First-principles data

Within rev-vdW-DF2//r²SCAN+rVV10, the reaction Cl* + H* → HCl(g) (recombinative desorption) at the two atoms of the upper terrace's last dimer (Si-Cl and Ge-H) on otherwise adsorbate-free Si(001)-(2×1) slab containing rebonded SB steps (4.73 nm² simulation cell) (remark: not checked against measurements; a bare dimer is flat rather than buckled in some state; a structure isn't fully relaxed; other bonds change too; the steps were kept buckled, though a level form with spins is lower in some methods) is found to have an energy change of reaction, final state = separated products of 2.07 eV.
HCOOH(a) → HCO(a) + OH(a) on chlorine-precovered ruthenium (0001) at 5.9 Cl nm⁻² (periodic surface cell of 1.02 square nanometres) was studied in r²SCAN+rVV10//rev-vdW-DF2 (remark: not checked against measurements), where its reaction energy with each species adsorbed separately equals 0.14 eV.